Calculated properties

Compound & Case & Theory & Remark & Result \\
\hline
amorphous oxide with a metal composition of In:Ga:Zn = 1:3:6 & O atom (neighbours Ga at 1.93 Å (which has 4 O), Zn at 2.00 Å (4 O), Zn at 2.00 Å (4 O), In at 2.51 Å (5 O); 2.87 Å from the defect) at an O vacancy (charge +2; the missing O was bonded to 1 In and 2 Zn; nearest metals In at 2.3 Å, Zn at 2.6 Å, Zn at 2.9 Å, Zn at 2.9 Å and Zn at 3.1 Å), 1 eV line broadening, absolute energy scale set by the measured peak of ZnO & r²SCAN with a full core hole & not checked against measurements; a learned potential made the glass & X-ray absorption cross-section σ at O K-edge peak 1 of 2 1.11 Mb; O K-edge absorption cross section at the 2nd of 2 peaks 0.43 Mb \\
m-HfO2 & interstitial titanium atom, charge +1, spin 1/2, about Ci symmetry, nucleus: Hf with 7 O at 2.03 to 2.25 Å, 4.95 Å from the atom with the most spin, mean of 2 alike & DD-PBE0 on HSE06 geometries & - & net spin within the atom's Voronoi cell 0.002 electrons \\
decomposition of adsorbed Si(CH3)3(OC(CH3)(CHC(CH3)(O))) to adsorbed Si(CH3)2(OC(CH3)(CHC(CH3)(O))) and adsorbed CH3 on Ru(0001) & - & harmonic transition-state theory on RPBE//rev-vdW-DF2 & the reactant is unbound in this method, so this means little & log10 of the forward rate coefficient in s⁻¹ at 200 °C -0.5; log10 of the forward rate coefficient in s⁻¹ at 300 °C 1.6; log10 of the forward rate coefficient in s⁻¹ at 400 °C 3.2 \\
Mo(CH3)F4* fragmentation step giving MoF4* + CH3* on an Mo(110) slab & - & optB88-vdW//rev-vdW-DF2 & the same calculation in rev-vdW-DF2 missed its lab check & activation energy from the adsorbed reactant 0.61 eV \\